crystal; space group; functional; remark; formation energy from the elements [eV per atom]
MgAl2P2; P6_3/mmc, #194; r2SCAN; -; -0.6
PdAuAl2; P-3m1, #164; PBEsol; -; -0.5
Sr2AgO2Cl; R-3m, #166; SevenNet-l3i5+D3(BJ) (machine-learned potential); -; -2.2
HgCd4S3Se2; Imm2, #44; LDA; doubtful: it includes the strain energy of another functional's geometry; -0.5
NbTiMoS6; P3m1; r²SCAN+rVV10; -; -1.2
CaLaIrPt; Amm2, #38; r2SCAN; doubtful: it includes the strain energy of another functional's geometry; -0.8
Mg3HgN2O; P4/mmm, #123; r2SCAN; -; -1.1
TiMnIr; Imma, #74; r2SCAN; doubtful: it includes the strain energy of another functional's geometry; -0.5
Y4AgZn; P4/mmm, #123; HSE06; doubtful: it includes the strain energy of another functional's geometry; -0.2
GaBi; Pm-3m; r2SCAN; -; 0.2
RbLaV2O6; Fm-3m; r2SCAN; -; -2.8
Ba3GaAlSn2; Imm2; r²SCAN+D3(BJ)-ATM+SOC; -; -0.7
NbWMo2Co12; P-6m2, #187; r2SCAN; doubtful: it includes the strain energy of another functional's geometry; 0.1
Cu2CaSiSSe3; Cm; LDA; doubtful: it includes the strain energy of another functional's geometry; -0.7
MnZn; P4/mmm; LDA; doubtful: it includes the strain energy of another functional's geometry; 0.3
Hf2Co2SiGe3; Amm2, #38; LDA; doubtful: it includes the strain energy of another functional's geometry; -0.4